DFT (r2SCAN) predicts that ZnRhLa (space group #62) has a number of 3d electrons per zinc atom in filled states of 10 and a band center ε_3d − EF of occupied Zn states of -7.23 eV.